r²SCAN run on Lu₈O₁₁ in P1̄, (113) slab finished: specific surface energy = 1.09 J m-2
r²SCAN run on C15 Laves phase BaPd2 in Fd-3m, (111) surface finished: specific surface energy = 0.83 J m-2
r²SCAN run on SnGaNiCoGe in P3m1, (0001) slab, NSP calculation finished: specific surface energy = 0.63 J m-2
r2SCAN+rVV10 run on PbSrS₂ in I4₁/amd, (001) slab finished: specific surface energy = 0.46 J m-2
r²SCAN run on Ba3SrO4 in R-3m, (01-15) surface finished: specific surface energy = 0.54 J m-2
r²SCAN run on SrBa₂TeO₆ in R3̄, (112̄0) slab finished: specific surface energy = 1.13 J m-2
r2SCAN+rVV10 run on TaOI₃ in P6₃/mcm, (112̄0) slab finished: specific surface energy = 0.11 J m-2
r²SCAN run on TlAgCd2Se4 in I-4, (100) surface (remark: perhaps lowered by a distortion) finished: specific surface energy = 0.37 J m-2